DFT results

Calculations on Sc at the Zr position in YZr2N3 (space group P-3m1, no. 164) (1 out of 8) with r2SCAN+SOC yield a N(E) within ~0.4 eV of E_F of 0.258 states/eV per atom.
With r2SCAN meta-GGA, we obtain for La12Pd25PtZn8 (space group Pm-3m, no. 221) a N(E) within ~0.4 eV of E_F of 0.382 states/eV per atom.
With r2SCAN meta-GGA, we obtain for Al substituting for Si (site 4 of 7) in Si7C3 (space group Cm) (1 in 21) a N(E) within ~0.4 eV of E_F of 0.061 states/eV per atom.
With TM, we obtain for Sc3PdPt2Sn3 (space group P-62m, no. 189) a N(E) within ~0.4 eV of E_F of 0.377 states/eV per atom.